Calculations on a (010) slab of ordered In$_{0.25}$Ga$_{0.75}$P$_{0.25}$As$_{0.75}$ (space group P1) (8.1 Å slab) with HSE06 yield a VBM depth below vacuum of 5.46 eV.

Experiment gives GaP0.75As0.25 (alloy, F-43m) a band gap of 2.12 eV (300 K, indirect, single-crystal epitaxial film, optical measurement). With HSE06, we obtain for a Si substitutional on P (site 5 of 6) in ordered GaP$_{0.75}$As$_{0.25}$ (space group Pm) (1/12 substitution) a calculated maximum gap around the Fermi energy of 1.784 eV and a calculated HOMO-LUMO gap of 0.000 eV.

With r2SCAN+D3(BJ)-ATM, we obtain for a neutral Pd monovacancy (site 2 of 7) in Pd$_{13}$In$_{3}$ (space group Amm2) (32 atoms per supercell) an average DOS within approximately ±0.4 eV of the Fermi level of 0.764 states/eV per atom.

Calculations on Hf$_{2}$Nb$_{3}$C$_{2}$N$_{3}$ (space group C2/m) with PET-OMAD-S (machine-learned potential) yield a K$_{0}$ of 262 GPa.

Calculations on a Zn substitutional on Cu (site 4 of 5) in Pt$_{6}$Cu$_{5}$ (space group P1) (1/15 substitution) with HSE06 (remark: doubtful: it includes the strain energy of another functional's geometry) yield a substitution energy of -0.97 eV.

Calculations on a Ni substitutional on Cu in YScCu$_{2}$O$_{4}$ (space group P-3m1) (1/8 substitution) with HSE06 (remark: doubtful: it includes the strain energy of another functional's geometry) yield a substitution energy of -0.13 eV.

With PBEsol+SOC, we obtain for a (110) slab of Sc$_{2}$HfGa (space group P4/mmm) (9.0 Å slab) an average DOS within approximately ±0.2 eV of the Fermi level of 1.240 states/eV per atom.

With PBEsol, we obtain for neutral antisite Si on the Ru sublattice in RuCo$_{3}$Ge$_{3}$Si (space group R3) (32-atom supercell, referenced to the pure elements) an E$_{f}$ of 2.25 eV.

With HSE06, we obtain for a Zn substitutional on Al in AgAlSSe (space group I2$_{1}$2$_{1}$2$_{1}$) (1/8 substitution) a calculated maximum gap around the Fermi energy of 2.331 eV, a calculated HOMO-LUMO gap of 0.000 eV and a largest local magnetic moment (spin contribution) of 0.130 μ_B.

Calculations on a (010) slab of FeCo$_{3}$Pd$_{3}$ (space group Imm2) (5.3 Å slab) with HSE06 (remark: doubtful: it includes the strain energy of another functional's geometry) yield a surface energy σ of 1.67 J/m2.

With r2SCAN, we obtain for Cs₂RuF₂I₃Br (space group Fmm2, #42) a volume of 38.3 Å³/atom.

Calculations on a neutral Ni monovacancy (site 2 of 3) in ScNi$_{7}$ (space group P-6m2) (24-site supercell, μ_Sc at the Sc-rich limit) with r2SCAN (remark: doubtful: it includes the strain energy of another functional's geometry) yield an E$_{f}$ of 0.84 eV.

Calculations on Hg substituting for Zn in ZrCo2Zn (space group P4/mmm) (1 in 8) with BEEF-vdW yield an average DOS within approximately ±0.4 eV of the Fermi level of 0.361 states/eV per atom.

Calculations on GdYSc$_{2}$O$_{6}$ (space group Pmn2$_{1}$) with r2SCAN yield a calculated E$_{gap}$ of 4.60 eV.

With HSE06, we obtain for Ti6PtAu (space group Pm-3) an average DOS within approximately ±0.4 eV of the Fermi level of 0.764 states/eV per atom.

With PBEsol, we obtain for a film, in (110) orientation, of CrMnIrSi (about 8 Å thick, with niobium in place of the outermost chromium) (remark: doubtful) an average nearest-neighbor distance ⟨d$_{NN}$⟩ of 2.479 angstrom, a distance between the outermost atomic planes of 6.502 angstrom and a first-neighbor distance from a substitutional site to the film's host atoms of 2.583 angstrom.

Calculations on a (001) slab of In$_{2}$S$_{2}$Se (space group C2/c) (8.9 Å slab) with r2SCAN yield an electron affinity (EA) of 4.62 eV.

Calculations on ordered Hf$_{0.5}$Zr$_{0.5}$Cr$_{2}$ (space group F-43m) with r2SCAN yield an average DOS within approximately ±0.4 eV of the Fermi level of 0.720 states/eV per atom.

Calculations on CoAl$_{2}$TeO$_{8}$ (space group Cmmm) with PET-OMat-S (machine-learned potential) yield a K$_{0}$ of 187 GPa.

When BaSnO3 (Pm-3m) is measured, the band gap is 3.1 eV (perovskite). Calculations on cubic BaSnO3 (space group Pm-3m) with mBEEF yield a calculated maximum gap around the Fermi energy of 1.498 eV and a calculated HOMO-LUMO gap of 1.498 eV.

With HSEsol, we obtain for a neutral Mo-on-Ru antisite in Nb2MoRu (space group P4/mmm) (32-atom cell) an average DOS within approximately ±0.4 eV of the Fermi level of 0.336 states/eV per atom.

With SevenNet-l3i5+D3(BJ) (machine-learned potential), we obtain for the (11-20) surface of La2LuScO6 (space group P3m1) (7.4 Å film) a surface energy σ of 1.06 J/m2.

With HSE06, we obtain for Ta$_{3}$V$_{3}$SiGe$_{2}$ (space group P-62m) a magnetic moment per atom of 0.45 μB/atom.

With SevenNet-l3i5 (machine-learned potential), we obtain for a (100) slab of CrIr (space group Pmma) (8.3 Å slab) a surface energy σ of 2.69 J/m2.

Calculations on the (010) surface of Ag5Cu (space group Cm) (8.5 Å film) with PBEsol yield a work function of 4.30 eV.

With optB86b-vdW, we obtain for In$_{2}$AlAs$_{2}$Sb (space group Cm) (remark: doubtful: it includes the strain energy of another functional's geometry) an enthalpy of formation of -0.20 eV/atom.

Calculations on a neutral Ba monovacancy in Ba$_{2}$Au$_{4}$AgSi$_{3}$ (space group P-4m2) (30 atoms per supercell) with TM yield an average DOS within approximately ±0.4 eV of the Fermi level of 0.441 states/eV per atom.

With rev-vdW-DF2, we obtain for neutral antisite Te on the Ti sublattice in MoTiTe$_{4}$ (space group P-6m2) (24 atoms per supercell) an average DOS within approximately ±0.4 eV of the Fermi level of 0.395 states/eV per atom.

Calculations on FeCoNi$_{3}$ (space group I4mm) with r2SCAN+rVV10 yield a magnetic moment per atom of 1.35 μB/atom.

With HSE06, we obtain for a Ce substitutional on Sr in infinite-layer SrCuO$_{2}$ (1/8 substitution) (remark: doubtful) an average DOS within approximately ±0.4 eV of the Fermi level of 0.119 states/eV per atom.

With optB88-vdW, we obtain for the (101) surface of Nb3Pd2 (space group I4/mmm) (11.0 Å film) an average DOS within approximately ±0.2 eV of the Fermi level of 0.978 states/eV per atom.

With HSE06, we obtain for the (001) surface of UPO4Cl (space group Cmcm) (3.5 Å film) an electron affinity (EA) of 3.95 eV.